Computed values

| crystal | symmetry | case | theory | energy to replace an electron hole with H⁺ [eV] |
|---|---|---|---|---|
| TiSi5O12 | P2, No. 3 | H at an interstitial site (H_i) | derived from the study of a defect (r2SCAN, against HSE06's band edges), and from the study of self-trapping (r2SCAN, with the carrier's self-interaction removed) | -1.58 |
| SrTi3O7 | P2_1/m, No. 11 | - | derived from the study of a defect (r2SCAN, against HSE06's band edges), and from the study of self-trapping (r2SCAN, with the carrier's self-interaction removed) | -1.60 |